The reaction B-O + NH3 → B-NH2 + H-O of one molecule with one B-O bond in BSG (Si$_{30}$B$_8$O$_{72}$, B:Si = 4:15) (at one 1.37 Å bond between the attacked B (bonded to 3 O) and the leaving O (bonded to 1 B and 1 Si, bond angle 124°), selected for its low transition state) was studied in PBE0-D3(BJ) on r²SCAN+rVV10 geometries (remark: the same calculation in r2SCAN+rVV10 missed its lab check on reaction energies; the glass is a bond-switching model), where its reaction energy relative to the gas-phase molecule and the pristine glass (negative = exothermic) equals -0.44 eV. Within DFT-PBEsol, Pca2₁ HfO$_2$ with 3.12% Sc on cation sites and 1.56% H on anion sites (zero stress, single Hf$_{31}$ScO$_{63}$H SQS, single domain, axis 1 ∥ long axis, axis 3 ∥ P (fluorite reference)) (remark: not checked against measurements) is found to have an elastic stiffness constant C$_{44}$ of 89 GPa, an elastic stiffness constant C$_{55}$ of 91 GPa and an elastic stiffness constant C$_{66}$ of 130 GPa. Within DFT-r2SCAN, Cl on C's site next to interstitial H in 4H-SiC (P63mc) (4H polytype, charge -1, C1 but nearly Cs symmetry, local vibrational mode: the 3rd highest of 3) is found to have a fractional contribution of the defect's hydrogen atom to the kinetic energy of the mode of 0.94 and an angle between the c axis and the displacement of the defect H atom of 90 deg. An O atom (bonded to 2 Ga and 1 Zn; 3.12 Å from the defect) at an O vacancy (charge 0; the missing O was bonded to 2 In, 1 Ga and 1 Zn; nearest metals Zn at 1.8 Å, In at 1.9 Å, In at 2.7 Å, Ga at 3.3 Å and Ga at 3.5 Å) in amorphous InGaZnO4 (cooled at 270 K/ps) was studied in DFT-r2SCAN (remark: such values missed their lab check; a learned potential made the glass; includes a lasting rearrangement of the glass), where its ¹⁷O quadrupole coupling constant (C_Q) equals 5.28 MHz and its EFG tensor asymmetry equals 0.64. the gas-phase dissociative ionization e⁻ + SiH3Ph → SiH2Ph + H⁺ + 2 e⁻ was studied in r²SCAN-D4//ωB97X-D3(BJ) (remark: not checked against measurements), where its 0 K thermochemical limit for the reaction equals 17.22 eV. an isolated pair of neutral La and W atoms (lowest electronic state found, spin-unrestricted) was studied in scalar-relativistic CCSD(T) (remark: unlike r2SCAN's), where its net number of unpaired electrons at 2 Å equals 3. the aqueous cleavage of the Ge-O bond of GeCl(OH)2-OGeH3 (a cluster model of GeO2) by OH⁻ (3 further explicit waters, etchant at 1 mol/L, associative path) was studied in ωB97M-V/SMD//B3LYP-D4 (remark: this method missed its lab check), where its E$_{elec}$(RC) rel. to isolated reactants equals -97.6 kJ/mol, its ΔE$_{el}$(separated reactants → TS1, Ge–O formation + 2 H transfers) equals -51.3 kJ/mol, its ΔE$_{el}$ (separated reactants → INT1 adduct) equals -129.9 kJ/mol, its electronic energy of TS2 (2 H transfers) relative to the separated reactants equals -54.5 kJ/mol, its ΔE$_{el}$(separated reactants → adduct IM2) equals -68.2 kJ/mol and its electronic energy of the germanium–oxygen bond cleavage transition state (TS3) referenced to the infinitely separated reactants equals -67.1 kJ/mol. Within PBE0-D3(BJ), the gas-phase reaction SiH3(NMe2) → SiH2 + HNMe2 (remark: not checked against measurements) is found to have a ΔH$_{rxn}$ at 298 K of 280.6 kJ/mol and a reaction entropy at 298 K and 1 bar of 152 J/(mol K).